1. α-cristobalite SiO$_{2}$(101) with 4.9 Q3 silanols (single Si-OH) per nm², reaction In-O-H* + HfCl4 → In-O-HfCl3* + HCl (next cycle's ligand exchange; following O-H* + InMe3 → O-InMe2* + CH4 and then O-InMe2* + H2O → O-InMe(OH)* + CH4 and then O-InMe(OH)* + H2O → O-In(OH)2* + CH4; the grafted In is bonded to one O and one OH of the surface), A = 1.63 nm² per surface cell: HSE06-D3(BJ)//r2SCAN+rVV10 (remark: r2SCAN+rVV10 missed its lab check on barriers) activation energy with respect to the adsorbed reactant 1.27 eV, E$_{TS}$ relative to separated reactants -0.83 eV, activation energy of the reverse reaction starting from the adsorbed products 0.01 eV, overall energy barrier including desorption (largest rise from any state to a later one) 1.56 eV
2. otherwise H-covered Si(001)-2×1 with rebonded SB steps, reaction PH3(g) → PH2* + H* (dissociative adsorption) at two neighbouring rebonded atoms at a step's foot (bare Si and bare Si), 4.73 nm² cell: RPBE//r2SCAN+rVV10 (remark: r2SCAN+rVV10 missed its lab check on barriers) activation energy with respect to the adsorbed reactant 0.06 eV, E$_{TS}$ relative to separated reactants -0.57 eV, energy barrier of the reverse step 1.60 eV